First-principles data

[HSE06 on r2SCAN geometries] In-Ga-Zn oxide (amorphous, 1:3:2 metal atomic ratio), O atom (bonded to 1 In and 3 Zn; 3.70 Å from the defect) at interstitial H (charge +1; as a hydroxyl; nearest metals Zn at 2.5 Å, In at 2.7 Å, Zn at 2.8 Å, Ga at 3.0 Å and Zn at 3.0 Å) (remark: such values missed their lab check; a learned potential made the glass): ¹⁷O QCC (C_Q) = 2.53 MHz